Task: estimate the r2SCAN meta-GGA result for hexagonal SrSiC<sub>3</sub> [P6/mmm].
Answer: mean atomic volume 14.9 A^3/atom

Q: What does r2SCAN meta-GGA give for monoclinic Lu<sub>4</sub>TaC<sub>4</sub> [C2/m]?
A: The mass density is 11.27 g cm⁻³, the E<sub>compound</sub> − E<sub>competing</sub> phases is 47 meV/atom, the E<sub>coh</sub> is 6.76 eV per atom and the N(E<sub>F</sub>) is 0.29 per eV per atom.

Task: estimate the r2SCAN meta-GGA result for a (21-30)-oriented surface of hexagonal TcBe<sub>3</sub> [P6<sub>3</sub>/mmc].
Answer: γ<sub>surf</sub> 2.15 J m-2

Task: estimate the r²SCAN+rVV10 result for a (10-1)-oriented surface of monoclinic ordered Ga<sub>0.25</sub>Al<sub>0.75</sub>N [Cm].
Answer: γ<sub>surf</sub> 2.48 J m-2

Q: What does r2SCAN meta-GGA give for LaPrHo2Sb2Se2 [I4/mmm] (remark: 4f levels left out)?
A: The calculated electronic band gap is 0.00 eV.

Task: estimate the r2SCAN meta-GGA result for triclinic NaLa(O<sub>2</sub>)<sub>2</sub> [P-1].
Answer: mean atomic volume 13.0 A^3/atom

Q: What does r²SCAN+rVV10 give for rhombohedral W<sub>6</sub>MoSi<sub>14</sub>N<sub>28</sub> [R3]?
A: The heat of formation is -1.17 eV per atom.

Q: What does HSE06 hybrid DFT give for Cs3Ba7N [P4/mbm]?
A: The calculated electronic band gap is 0.00 eV.

Q: What does r2SCAN meta-GGA give for cubic Ti<sub>6</sub>NiPd [Pm-3] (remark: the magnetic order is undecided)?
A: The max. atomic moment is 0.29 μ_B, the magnetization is 0.00 T, the absolute spin polarisation at the Fermi level is 0.00 % and the E(lowest non-FM order) − E(FM) is -9 meV per magnetic atom.

Q: What does r2SCAN meta-GGA give for tetragonal Pa<sub>2</sub>N<sub>3</sub>Te [P4/nmm]?
A: The mass density is 9.09 g cm⁻³, the E<sub>compound</sub> − E<sub>competing</sub> phases is 44 meV/atom, the E<sub>coh</sub> is 6.57 eV per atom and the N(E<sub>F</sub>) is 0.40 per eV per atom.

Task: estimate the the study of adsorption in BEEF-vdW (on RPBE's structures) result for the (0001) surface of Pd6Au3In [R-3m].
Answer: BEEF-vdW ensemble spread of the O* binding energy 0.24 eV, BEEF-vdW uncertainty in the adsorption energy of OH 0.21 eV and Bayesian error estimate (BEEF-vdW) for the difference in oxygen and OH adsorption energies 0.13 eV

Task: estimate the r2SCAN meta-GGA result for the (0001) surface of Zr15Ge6C10 [P-3m1].
Answer: γ<sub>surf</sub> 1.07 J m-2

Q: What does r2SCAN meta-GGA give for orthorhombic Nb<sub>11</sub>ReSi<sub>24</sub> [C222]?
A: The total magnetic moment per atom is 0.00 μB/atom.

Task: estimate the DD-r²SCANH with spin-orbit coupling result for rhombohedral ordered Hg<sub>0.5</sub>Zn<sub>0.5</sub>O [R-3m].
Answer: smallest vertical gap relative to the band gap E<sub>g</sub>, both from DD-r2SCANH 0.05 eV

Q: What does r2SCAN meta-GGA give for trigonal Hf<sub>15</sub>Pb<sub>6</sub>C<sub>10</sub> [P-3m1]?
A: The heat of formation is -0.82 eV per atom.

Q: What does r²SCAN+rVV10 give for monoclinic CsY<sub>30</sub>N<sub>30</sub> [C2/m]?
A: The elongation of the crystal's equilibrium form is 1.08, the flatness of the equilibrium crystal shape is 1.11, the proportion of the equilibrium particle surface occupied by the dominant facet type is 33 %, the ⟨γ⟩_Wulff is 1.17 J m-2, the 5 nm particle formation energy is -1.759 eV per atom and the sphericity of the Wulff shape is 0.85.

Q: What does HSE06 hybrid DFT give for Mg29Ga2Te32 [P-42m]?
A: The calculated electronic band gap is 1.93 eV.

Task: estimate the r2SCAN meta-GGA result for a (201)-oriented surface of tetragonal TiTa<sub>2</sub> [P4<sub>2</sub>/mnm].
Answer: vacuum work function 3.81 eV

Q: What does r²SCAN+rVV10 give for a (100)-oriented surface of monoclinic RhGeTe [P2<sub>1</sub>/c]?
A: The γ<sub>surf</sub> is 0.97 J m-2.

Q: What does HSE06 hybrid DFT give for orthorhombic Hf<sub>2</sub>TiO<sub>6</sub> [Pbca]?
A: The calculated electronic band gap is 4.30 eV.

Task: estimate the r²SCAN+rVV10 result for tetragonal Cu<sub>4</sub>TiS<sub>4</sub> [I-42m].
Answer: G-modulus 40 GPa and Young's modulus 104 GPa

Task: estimate the r²SCAN+rVV10 result for a (102)-oriented surface of tetragonal LiCuI<sub>2</sub> [I-42d].
Answer: VBM depth below vacuum 5.26 eV

Task: estimate the r²SCAN+rVV10 result for monoclinic Sr<sub>2</sub>PaN<sub>3</sub> [C2/m].
Answer: mean atomic volume 17.2 A^3/atom

Q: What does r2SCAN meta-GGA give for a (110)-oriented surface of monoclinic Y<sub>4</sub>GaO<sub>6</sub>(AsO<sub>4</sub>) [Cc] (remark: may be polar)?
A: The γ<sub>surf</sub> is 1.22 J m-2.